Computed values

A nearest-neighbor N$_\text{i}$–Al$_\text{Ga}$ pair in GaN (charge 0, spin 1/2, about C1 symmetry, nucleus: Ga with 4 N at 1.89 to 1.94 Å, 2.78 Å from the atom with the most spin) was studied in HSE06, where its nuclear quadrupole coupling constant (NQCC) of gallium-69 equals 14.8 MHz, its asymmetry parameter of the electric-field-gradient (EFG) tensor equals 0.84, its spin-up minus spin-down electron count in the atom's Voronoi cell equals 0.019 electrons, its s-orbital spin population in the atom's PAW sphere equals 0.005 electrons, its PAW-sphere p spin population of the atom equals 0.015 electrons and its integrated d spin density inside the atomic PAW sphere equals 0.007 electrons. Within r2SCAN on HSE06 geometries, the P$_\text{O}$ defect in beta-Ga$_{2}$O$_{3}$ (space group #12) (charge 0, spin 1/2, on the O site with 3 Ga at a mean 1.91 Å, about Cs symmetry, nucleus: Ga with 4 O at 1.84 to 1.87 Å, 3.06 Å from the atom with the most spin, mean of 2 alike) (remark: this charge is never the stable one) is found to have a nuclear quadrupole coupling constant (NQCC) of gallium-69 of 18.1 MHz and a spin-up minus spin-down electron count in the atom's Voronoi cell of 0.009 electrons. Within HSE06, a nearest-neighbor V$_\text{In}$–W$_\text{In}$ pair in InGaZnO$_{4}$ (space group #10) (Ga and Zn ordered in rows, charge +2, spin 1, on the In site with 6 O at a mean 2.19 Å and the In site with 6 O at a mean 2.19 Å, about C2 symmetry, nucleus: Ga with 5 O at 1.87 to 2.21 Å, 3.83 Å from the atom with the most spin, mean of 2 alike) is found to have a nuclear quadrupole coupling constant (NQCC) of gallium-69 of 12.0 MHz, an asymmetry parameter of the electric-field-gradient (EFG) tensor of 0.02 and a spin-up minus spin-down electron count in the atom's Voronoi cell of 0.000 electrons.